- Ag2Rh3Zn (P4/mmm): r2SCAN computed band gap 0.00 eV
- RbCsAgAu₃P₂ (Cm): r2SCAN computed band gap 1.12 eV